Computed values

compound	space group	system	functional	remark	result
trigonal C4Hf3Ti2W3	P3m1	neutral antisite titanium on the tungsten sublattice (site 1 of 3), relative to the pure elements, supercell of 48 atoms	GGA-PBEsol	-	defect formation energy -2.14 eV
trigonal CdMgO6Zn4	P3	-	r²SCAN	-	a-axis length 5.723 angstrom; cell parameter along the c axis 5.266 angstrom
tetragonal Pd3RuSc4	P4/mmm	-	r²SCAN	-	V/N 17.4 A^3/atom
TiPt3	-	(100) film, about 8 Å thick, with Ir for the outermost Pt	v2-sregTM	-	electron work function 4.80 eV
tetragonal As2Ba4O	I4mm	(100) surface plane, 12.6 Å thick film	r²SCAN	doubtful: the gap is so narrow that the bands may be crossed or inverted	calculated minimum direct band gap 0.204 eV
ordered pyrite NaO2	-	(001) surface plane, 10.9 Å thick film	r2SCAN+D4	-	ionization energy 4.26 eV
Pd2Pt7AuAg	Cm	-	LDA	-	calculated energy band gap 0.00 eV
orthorhombic ordered AlAs0.6Sb0.4	Imm2	(100) surface plane, 8.3 Å thick film	PBEsol+D3	-	calculated energy band gap 1.00 eV
tetragonal MgScY2	P4mm	(110) surface plane, 12.4 Å thick film	r²SCAN	-	mean distance to the closest neighbouring atom 3.159 angstrom; geometric slab thickness excluding atomic radii 10.35 angstrom; min. internuclear distance 2.988 angstrom
trigonal BInP2	P3m1	(11-20) surface plane, 7.2 Å thick film	PBEsol+D3	doubtful: it includes the strain energy of another functional's geometry	E_surf 0.30 J m-2
tetragonal BiGa2Sb	P-4m2	neutral bismuth monovacancy, supercell of 32 atoms	r²SCAN	doubtful	net magnetic moment of the simulation cell (spin only) 0.210 μB; largest atomic spin magnetic moment 0.019 μB
CuGaMn	-	thin film exposing the (11-20) face, ~8 Å thick, outermost Cu replaced by Ag	HISS	doubtful	electron work function 4.63 eV
hexagonal Ba3CrN3	P63/m	(0001) surface plane, 10.8 Å thick film	HSE	doubtful: this k-mesh is coarse for a metal	EA 1.75 eV
cubic MoPdTi2	Fm-3m	neutral palladium monovacancy, supercell of 32 atoms	r²SCAN	-	DOS near EF (about ±0.4 eV) 0.590 states/eV per atom
CaY8	I4/mmm	(110) surface, 22.6 Å film	HSE	-	DOS near EF (about ±0.2 eV) 1.655 states/eV per atom
Ti2Rh3Cu	P-3m1	(10-10) surface, 11.1 Å film	r²SCAN	-	DOS near EF (about ±0.2 eV) 0.590 states/eV per atom
monoclinic AuCsSe2Te	C2/c	(001) surface plane, 14.5 Å thick film	r2SCAN+D4	-	EA 3.21 eV
Hf5Zr2N7	I4/mmm	-	MACE-MPA-0 (machine-learned potential)	-	formation energy -1.80 eV atom⁻¹
tetragonal NbRu2Ti	P4/mmm	-	GGA-PBEsol	-	DOS near EF (about ±0.4 eV) 0.794 states/eV per atom
BaMn3O6	C2/m	-	r²SCAN	not the ground state	a-axis length 20.76 angstrom; lattice constant b 3.971 angstrom; cell parameter along the c axis 5.664 angstrom
Ag2AlTi	-	thin film exposing the (110) face, film thickness ~8 Å	WC	-	total magnetic moment per atom 0.33 μ_B/atom
trigonal Cl6InNa3	P-31c	(0001) surface plane, 18.5 Å thick film	HSE12s	-	EA 4.09 eV
Cd2Hg2STe3	Cm	-	r2SCAN+D4	-	formation energy -0.37 eV atom⁻¹
beta-As2Te3	R-3m	silicon-for-arsenic substitution, 1 in every 14 substituted	mBEEF	doubtful: it includes the strain energy of another functional's geometry	ΔE_sub 0.54 eV